DFT results

According to r²SCAN + spin-orbit coupling, LiSr2Ge3 (space group Pnnm) (r2SCAN structure, axes c < a < b) has a resistivity–mean free path product for transport along a, constant-λ approximation of 81.3 ×10⁻¹⁶ Ω m², a (ρ₀λ)_b, constant mean free path of 1270 ×10⁻¹⁶ Ω m², a resistivity–mean free path product for transport along c, constant-λ approximation of 20.6 ×10⁻¹⁶ Ω m² and a product of bulk resistivity and electron mean free path ρ0λ (constant λ, conductivity averaged over directions) of 48.6 ×10⁻¹⁶ Ω m². According to HSE06 hybrid DFT, Cu3Au-type InMg3 (remark: not checked against measurements) has a resistivity–mean free path product, constant-λ approximation of 9.33 ×10⁻¹⁶ Ω m².